DFT results

reaction SiCH3* → CH3* + Si* on Sc/Si-terminated ScSi(010) (axes c < a < b) by rev-vdW-DF2 (remark: not checked against measurements) => Δ_rE for separately adsorbed species -0.33 eV
the reaction Ru(CH3)Cl3* → RuCl3* + CH3* on Al/Ru-terminated RuAl(110) by optB88-vdW//rev-vdW-DF2 (remark: this method puts whole depositions too far uphill) => Δ_rE for separately adsorbed species 0.52 eV
HCOOH(ads) → HCOO(ads) + H(ads) on Mo(110) at a C6H6 precoverage of 1.7 nm⁻², supercell area of 1.75 nm² by optB88-vdW//rev-vdW-DF2 (remark: not checked against measurements) => Δ_rE for separately adsorbed species -1.16 eV
reaction Ni(CH3NC(CH3)NCH2)(Me-amd)* → Ni(Me-amd)* + CH3NC(CH3)NCH2* on Ni/Si-terminated NiSi(010) (axes b < a < c), Me-amd: N,N'-dimethylacetamidinate by optB88-vdW//rev-vdW-DF2 (remark: this method puts whole depositions too far uphill; the surface itself rearranges) => Δ_rE for separately adsorbed species -1.22 eV
the reaction Al(CH3)2F* → Al(CH3)F* + CH3* on Rh(211) by rev-vdW-DF2 (remark: this method puts whole depositions too far uphill) => Δ_rE for separately adsorbed species -0.31 eV
hydroxylated α-Al2O3(0001) slab carrying 15.3 bridging OH groups per square nanometre, reaction O-H* + (O)2GaEt* → (O)3Ga* + C2H6 (later ligand exchange; following O-H* + GaEt3 → O-GaEt2* + C2H6 and then O-H* + O-GaEt2* → (O)2GaEt* + C2H6; the grafted Ga is bonded to two O and one OH of the surface), cell area 1.37 nm² by rev-vdW-DF2//r2SCAN+rVV10 (remark: not checked against measurements) => energy of the separated products relative to the initial state 0.45 eV, ΔE_rxn to the adsorbed products, prior to product desorption 0.31 eV, gaseous product desorption energy 0.14 eV
normal-density amorphous SiO2 generated by bond switching, reaction Si-O + HCl → Si-Cl + H-O of one molecule with one Si-O bond, averaged over 3 representative bonds by rev-vdW-DF2 on r2SCAN+rVV10 geometries (remark: the same calculation in r2SCAN+rVV10 missed its lab check on reaction energies; the glass is a bond-switching model; at some sites the attacked bond doesn't fully break) => product-state energy with the free molecule plus empty glass as the zero of energy (negative = more stable) 1.18 eV
reaction Al(CH3CH(CH2)CH3)3I* + ZrI3* → Al(CH3CH(CH2)CH3)2I* + Zr(CH3CH(CH2)CH3)I3* on Al-terminated D023-ZrAl3(110) by r2SCAN+rVV10//rev-vdW-DF2 (remark: this method puts whole depositions too far uphill; an adsorbate has partly split) => Δ_rE for separately adsorbed species -0.66 eV
elementary step AlHCl2* + * → AlHCl* + Cl* on NiAl(100) with Al termination by rev-vdW-DF2 (remark: this method puts whole depositions too far uphill) => Δ_rE for separately adsorbed species -0.26 eV
Ti(CH3)Cl2* → Ti(CH3)Cl* + Cl* on C49 TiSi2(021) (Si-terminated, a < c < b setting) by optB88-vdW//rev-vdW-DF2 (remark: this method puts whole depositions too far uphill; the surface itself rearranges) => Δ_rE for separately adsorbed species -0.16 eV
silicon (100) surface in the 2×1 reconstruction with one hydrogen atom at each end of every dimer, etch step H(g) → H (on the site's neighbour Si), with the surface's Si-Si parted (the first reaction of H• near the Sn-Si back bond of (*Si)2(*SiH)SnH; Sn in place of the reacting Si atom), cell area 1.18 nm² by r2SCAN+rVV10 (remark: not checked against measurements) => E(product) − E(separated reactants) -1.02 eV
the reaction MoBr3* → MoBr2* + Br* on Mo/Si-terminated tetragonal MoSi2(110) by RPBE//rev-vdW-DF2 (remark: this method puts whole depositions too far uphill) => Δ_rE for separately adsorbed species 0.04 eV
non-crystalline CaMgSi2O6, reaction Ca-O + NH3 → Ca-NH2 + H-O of one molecule with one Ca-O bond, scissile Ca–O bond of 2.31 Å, picked for low TS and product energy, attacked Ca bound to 6 O, leaving O bound to 1 Si and 2 Ca at angles of 108° and 132° to the bond by r2SCAN+rVV10 (remark: this method missed its lab check on reaction energies; a learned potential made the glass; other bonds change too; the search is unsure in glasses with a metal; the attacked bond doesn't fully break) => product-state energy with the free molecule plus empty glass as the zero of energy (negative = more stable) 0.41 eV
the reaction CH3CCH2* → CH3CCH* + H* on Si/Ti-terminated Ti5Si3(0001) by r2SCAN+rVV10//rev-vdW-DF2 (remark: not checked against measurements; run without spin, with rev-vdW-DF2's change with spin added; the program warned about an electronic state) => Δ_rE for separately adsorbed species -2.04 eV
surface step CHCN* → CH* + CN* on aluminum/copper-terminated η2-CuAl(001), cell axes b < c < a by RPBE//rev-vdW-DF2 (remark: not checked against measurements) => Δ_rE for separately adsorbed species 0.65 eV
the reaction SiH2Cl2* → SiH2Cl* + Cl* on Si-terminated TaSi2(10-12) precovered with 11.8 Si per nm², 1.53 nm² cell by RPBE//rev-vdW-DF2 (remark: not checked against measurements) => Δ_rE for separately adsorbed species -1.18 eV